Q: What does PET-OMat-S (machine-learned potential) give for L12-ordered CuAu3 (+3.6% shear, axes [110] and [001])?
A: The energy difference ΔE with respect to the unstrained lattice is 2.189 meV per atom and the τ_shear is 1.206 GPa.

Q: What does TASK give for orthorhombic Zn3Be2Se4Te in Imm2?
A: The computed lowest direct band-gap energy E_dir is 2.828 eV.

Q: What does PBEsol+DMFT give for tetragonal CoRhSrP2 in I-4m2?
A: The max. long-lived d moment (PM state) is 0.286 μB, the largest instantaneous d-shell moment m_inst is 1.432 μB and the quasiparticle mass enhancement is 1.283.

Task: estimate the r²SCAN+D3(BJ) result for cubic SnCa6O8 in Fm-3m.
Answer: electron effective mass m* 0.41 m₀